DFT results

1. CuLa2RhSb4 in P-4m2, #115: SCAN near-Fermi-level density of states (DOS, window half-width ≈ 0.2 eV) 0.556 states/eV per atom
2. Co3Pd in R-3m, #166, -0.75% biaxial strain in the (0001) plane: DFT-PBEsol near-Fermi-level density of states (DOS, window half-width ≈ 0.2 eV) 1.141 states/eV per atom, mean Fermi speed 2.897 10⁵ m/s, near-E_F spin polarization -70.68 %, maximum site-projected spin moment 1.756 Bohr magnetons